Calculated properties

formula & system & theory & remark & log10 of the rate constant of the reverse reaction in s⁻¹ at 250 °C \\
\hline
amorphous Si$_3$N$_4$ with 4.3 NH$_2$ and 4.3 NH per 100 Å² of surface & reaction N-H* + Hf(NMe2)4 → N-Hf(NMe2)3* + HNMe2 (Hf(NMe2)4 = tetrakis(dimethylamido)hafnium), 1.16 nm² cell, gas at 10 Pa & transition-state theory on HSE06-D3(BJ)//r2SCAN+rVV10 & r2SCAN+rVV10 missed its lab check on sticking probabilities; crowded by its periodic images; includes a surface proton's move; its edge-sharing tetrahedra may be unusually reactive; one patch of a glass that a learned potential made; the slab has a lower form & 12.7 \\
bare TiN(100) surface & reaction Mo(PhEt)2 → C16H19Mo* + H* (by C-H scission, on the surface's metal atoms; Mo(PhEt)2 = bis(ethylbenzene)molybdenum) at a full inhibitor layer of acetylacetone (enol) (bound by Hacac → C5H7O2* + ½ H2; 3.4 per nm²), less one molecule per cell,, 1.78 nm² cell, gas at 10 Pa & transition-state theory on r2SCAN+rVV10 & not checked against measurements; a product has no bond to the surface, and might desorb; its electronic state is in doubt; with estimated vibrations & 7.6 \\